DFT results

Task: estimate the GGA-PBE result for Ca$_{4}$BaSi$_{3}$ (P4/mmm).
Answer: electronic DOS in a window of about ±0.2 eV centered on the Fermi energy 0.632 states/eV per atom, Hill shear modulus 24.19 GPa, Young's modulus (Voigt–Reuss–Hill average) 59.55 GPa, elastic constant C$_{11}$ 63.27 GPa, elastic constant C$_{12}$ 22.82 GPa and elastic constant C$_{13}$ 20.85 GPa

Task: estimate the r²SCAN result for Ag$_{3}$Ca$_{3}$P$_{2}$As (P$\bar{6}$) (remark: doubtful: it includes the strain energy of another functional's geometry).
Answer: formation energy -0.9 eV atom⁻¹

Q: What does PBE+U give for Pt$_{7}$Eu$_{2}$Mg$_{16}$ (Cmmm)?
A: The formation energy is -0.6 eV atom⁻¹.

Task: estimate the GGA-PBE result for Fe3AlO6 (R3) (+1.6% uniaxial strain along [0001]).
Answer: directionally averaged hole effective mass (harmonic mean) 1.306 mₑ, maximum atom-resolved spin moment 3.770 Bohr magnetons, strain energy 1.681 meV atom⁻¹ and uniaxial stress (tension positive) 3.678 GPa

Task: estimate the GGA-PBEsol result for gadolinium trichloride (P6$_{3}$/m) (ε_[0001] = +1%, uniaxial).
Answer: average strain perpendicular to the loading direction -0.501 %

Task: estimate the GGA-PBE result for a sheet of WMoTe4 (+6% uniaxial strain along a shortest lattice vector, other dimensions held).
Answer: conduction band minimum below the vacuum level 4.1 eV

Q: What does GGA-PBEsol give for ZnCdTe$_{2}$ (R3m) (-1.5% (0001) biaxial strain)?
A: The unit cell dimension a is 4.354 angstrom, the c lattice constant is 22.04 angstrom, the crystallographic density D$_{x}$ is 5.960 g/cm3, the average nearest-neighbour interatomic distance is 2.658 angstrom, the d$_{min}$(Zn–first shell) is 2.617 angstrom and the distance from Zn to its farthest first-shell neighbor is 2.648 angstrom.

Task: estimate the GGA-PBE result for bismuth monophosphide (R3m).
Answer: formation energy 0.0 eV atom⁻¹

Task: estimate the GFN1-xTB (tight binding) result for CsCl-type silver monobromide (Pm$\bar{3}$m).
Answer: energy difference ΔE vs. the rock salt (B1) structure 121.3 meV atom⁻¹

Q: What does GGA-PBE give for Cu2Cd5 (P63/mmc)?
A: The unit cell dimension a is 8.364 angstrom, the c lattice constant is 8.816 angstrom, the crystallographic density D$_{x}$ is 8.569 g/cm3, the average nearest-neighbour interatomic distance is 2.696 angstrom, the d$_{min}$(Cu–first shell) is 2.632 angstrom and the distance from Cu to its farthest first-shell neighbor is 3.151 angstrom.

Q: What does optB86b-vdW give for AlAg$_{2}$Co$_{2}$As (P3m1) (remark: doubtful)?
A: The magnetic moment per atom is 0.0 μB/atom.

Task: estimate the mBJ result for SnZrSrBaO$_{6}$ (F$\bar{4}$3m).
Answer: calculated electronic band gap 5.4 eV

Q: What does GGA-PBEsol give for Ge2SiN4 (P21/m)?
A: The d$_{min}$(Si–first shell) is 1.734 angstrom and the distance from Si to its farthest first-shell neighbor is 1.769 angstrom.

Task: estimate the GGA-PBEsol result for VHgPb$_{3}$P$_{4}$ (P$\bar{4}$3m) (at 8 gigapascals) (remark: doubtful).
Answer: electronic DOS in a window of about ±0.2 eV centered on the Fermi energy 0.493 states/eV per atom

Task: estimate the GGA-PBE result for ZrHf$_{3}$O$_{8}$ (Amm2) (ε_[100] = +0.8%, uniaxial) (remark: doubtful).
Answer: directionally averaged hole effective mass (harmonic mean) 1.181 mₑ

Q: What does LDA give for PdIr$_{2}$ (I4/mmm) (ε_[001] = -4.5%, uniaxial)?
A: The softest optical mode frequency at q = 0 (negative if unstable) is 153.5 1/cm.

Q: What does SevenNet-0 (machine-learned potential) give for calcium carbodiimide (R$\bar{3}$m) (+0.5% (0001) biaxial strain)?
A: The strain energy is 0.250 meV atom⁻¹ and the half-trace of the in-plane stress tensor (compression negative) is 0.539 GPa.

Q: What does GGA-PBEsol give for VFeO$_{3}$ (R3c)?
A: The spin polarization near the Fermi level is -99.16 % and the maximum atom-resolved spin moment is 3.343 Bohr magnetons.

Task: estimate the MACE-MPA-0 (machine-learned potential) result for MoW$_{3}$C$_{4}$ (Imm2).
Answer: mean atomic volume 10 A^3/atom

Task: estimate the PBE+D3(BJ) result for SrN2 (I4/mmm) (on the lattice of CaN2).
Answer: electronic DOS in a window of about ±0.2 eV centered on the Fermi energy 0.422 states/eV per atom and mean Fermi speed 6.106 10⁵ m/s

Task: estimate the PBE+D3 result for Al$_{3}$InO$_{6}$ (R3).
Answer: CBM effective mass 0.35 mₑ

Q: What does GGA-PBEsol give for Mg2SnGeO6 (R3) (at 4 GPa)?
A: The mean atomic volume is 10 A^3/atom.

Q: What does GGA-PBEsol give for Mg2Zn3O5 (Imm2) (-1% uniaxial strain along [100])?
A: The directionally averaged hole effective mass (harmonic mean) is 1.162 mₑ, the strain energy is 0.473 meV atom⁻¹ and the uniaxial stress (tension positive) is -1.194 GPa.

Q: What does HSEsol give for InSc$_{2}$N$_{3}$ (P$\bar{3}$m1) (+2% (0001) biaxial strain)?
A: The calculated smallest direct gap is 3.427 eV.

Q: What does GGA-PBE give for MoNbCN (P3m1) (P3m1-type order, 62% pairs of dissimilar atoms)?
A: The calculated electronic band gap is 0.0 eV.

Task: estimate the GW (G0W0@PBE) result for AlGa$_{2}$As$_{3}$ (P3m1).
Answer: calculated electronic band gap 1.2 eV

Q: What does GGA-PBE give for Cr$_{3}$P (I$\bar{4}$2m) (-3% (110) biaxial strain)?
A: The lattice strain Δd/d$_{0}$ of the (110) planes is 2.413 %.

Q: What does LAK give for InFe$_{2}$P (P2$_{1}$) (-2.4% (100) biaxial strain)?
A: The electronic DOS in a window of about ±0.2 eV centered on the Fermi energy is 0.380 states/eV per atom, the spin polarization near the Fermi level is -18.23 % and the maximum atom-resolved spin moment is 2.426 Bohr magnetons.

Task: estimate the rSCAN result for HfPtTe4 (P2/m) (remark: doubtful: it includes the strain energy of another functional's geometry).
Answer: formation energy -0.6 eV atom⁻¹

Q: What does PET-OMat-S (machine-learned potential) give for Ti3Mo3SiGe2 (P-62m)?
A: The formation energy is -0.5 eV atom⁻¹.

Task: estimate the GGA-PBE result for InGa3Al2P6 (Cm) (+0.8% biaxial strain in the (100) plane).
Answer: mean atomic volume 22 A^3/atom

Task: estimate the PW91 result for MnNiGeSn (F$\bar{4}$3m) (remark: doubtful: it includes the strain energy of another functional's geometry).
Answer: formation energy 0.3 eV atom⁻¹